SnO₂ (tetragonal, P42/mnm) with 2.08% As occupancy of the Sn site (5.7×10²⁰ cm⁻³), periodic dopants in the neutral charge state, lattice vectors of the r2SCAN-relaxed undoped host, spin-orbit effects omitted by TASK on r2SCAN geometries (remark: the same calculation in HSE06 missed its lab check) → εF − εv 3.197 eV, blue shift of the absorption edge 0.672 eV, optical (conductivity) effective mass of electrons 0.386 m_0, unscreened free-carrier plasma energy 1.43 eV
Ta-doped InGaZnO₄ (R3m, 6.25% of Zn sites, 7.7×10²⁰ cm⁻³), host crystal with unmixed Ga and Zn layers at its undoped r2SCAN lattice constants, regularly spaced neutral dopants on sites with mirror symmetry only, without spin-orbit effects by r2SCAN (remark: the same calculation in HSE06 missed its lab check) → εF − εv 3.438 eV, blue shift of the absorption edge 1.712 eV, optical (conductivity) effective mass of electrons 0.623 m_0, unscreened free-carrier plasma energy 2.26 eV
cubic SrTiO₃ (Pm-3m) with a 4.17% F fraction on the O sublattice (2.1×10²¹ cm⁻³), periodic dopants in the neutral charge state, lattice vectors of the r2SCAN-relaxed undoped host, spin-orbit effects omitted by LAK on r2SCAN geometries (remark: the same calculation in HSE06 missed its lab check; forms that distort the whole host were lower) → εF − εv 2.905 eV, optical (conductivity) effective mass of electrons 0.902 m_0, unscreened free-carrier plasma energy 1.79 eV
cubic SrTiO3 (Pm-3m) with Sb on 6.25% of the Ti sites (1.0×10²¹ cm⁻³), periodic array of neutral dopants, at the undoped r2SCAN lattice, no spin-orbit coupling by HSE06 on r2SCAN geometries (remark: this method missed its lab check; forms that distort the whole host were lower) → εF − εv 3.649 eV, optical (conductivity) effective mass of electrons 0.709 m_0, unscreened free-carrier plasma energy 1.43 eV
cubic SrTiO3 (Pm-3m) with Ta on 6.25% of the Ti sites (1.0×10²¹ cm⁻³), periodic array of neutral dopants, at the undoped r2SCAN lattice, no spin-orbit coupling by TASK on r2SCAN geometries (remark: the same calculation in HSE06 missed its lab check; forms that distort the whole host were lower) → εF − εv 2.996 eV, optical (conductivity) effective mass of electrons 0.751 m_0, unscreened free-carrier plasma energy 1.39 eV